When YNi2B2C (I4/mmm, no. 139) is calculated with revTPSS, the E_f is -0.54 eV per atom.
When vacancy-ordered double perovskite Rb2SnBr6 (Fm-3m) is calculated with BLYP, the E_f is -1.21 eV per atom.